Calculated properties

NiRh$_{2}$V$_{5}$ in No. 115, (110) slab / r²SCAN / vacuum work function 4.1 eV
BeCd$_{2}$Te$_{4}$Zn in No. 82 / the study of doping limits (r2SCAN, against HSE06's band edges) / p-type Fermi-level pinning energy above the valence-band maximum -0.41 eV / upper limit of the Fermi level under n-type doping, measured down from the CBM 0.41 eV
AlCaLaSi in No. 38 / r²SCAN / cell volume per atom 27 A^3/atom
IrSiTe in Fdd2, (101) surface / r2SCAN+rVV10 (remark: may be polar) / surface energy 1.4 J m⁻²